Compound; Symmetry; Method; Shear modulus [GPa]; Young's modulus [GPa]
Hf5Sn7O24; P1, #1; r2SCAN+rVV10; 87; 228